| compound | symmetry | case | method | result |
|---|---|---|---|---|
| ScWMo₄ | C2/m | +2% uniaxial strain along [001] | r2SCAN | maximum first-shell W–neighbour separation r_max 2.784 angstrom; mean transverse normal strain -0.487 % |
| WInO₄ | Cmmm | -2% uniaxial strain along [010] | r2SCAN | maximum first-shell W–neighbour separation r_max 2.033 angstrom; mean transverse normal strain 0.480 % |
| SnWO₅ | C2 | +3% uniaxial strain along [010] | r2SCAN | maximum first-shell W–neighbour separation r_max 2.117 angstrom; mean transverse normal strain -0.825 % |
| WIrCo₂ | Cmcm | -1.6% biaxial strain in the (010) plane | PBEsol | maximum first-shell W–neighbour separation r_max 2.697 angstrom; perpendicular strain ε⊥ along the (010) normal 1.230 % |
| W₃CrB₄ | Imm2 | -0.75% uniaxial strain along [100] | r2SCAN | maximum first-shell W–neighbour separation r_max 2.535 angstrom; mean transverse normal strain 0.203 % |
| Mo3WTe8 | Imm2 | - | r2SCAN+rVV10 | maximum first-shell W–neighbour separation r_max 2.726 angstrom |
| V2W2Mo3 | C2/m | -2.25% biaxial strain in the (001) plane | r2SCAN | maximum first-shell W–neighbour separation r_max 2.758 angstrom; perpendicular strain ε⊥ along the (001) normal 2.084 % |
| WRu₂Pt | Amm2 | - | r2SCAN | maximum first-shell W–neighbour separation r_max 2.958 angstrom |
| WNb2Ge2Si4 | C2/m | +1% uniaxial strain along [001] | r2SCAN | maximum first-shell W–neighbour separation r_max 2.759 angstrom; mean transverse normal strain -0.208 % |
| MnRh₂WO₈ | Cmmm | -2.4% biaxial strain in the (100) plane | r2SCAN | maximum first-shell W–neighbour separation r_max 1.926 angstrom; perpendicular strain ε⊥ along the (100) normal 1.111 % |
| TaW₃Se₈ | Pmm2 | - | r2SCAN+D3(BJ) | maximum first-shell W–neighbour separation r_max 2.542 angstrom |
| Nb₂MoWSe₈ | Pm | -1% biaxial strain in the (001) plane | r2SCAN+D3(BJ) | maximum first-shell W–neighbour separation r_max 2.538 angstrom; perpendicular strain ε⊥ along the (001) normal 0.457 % |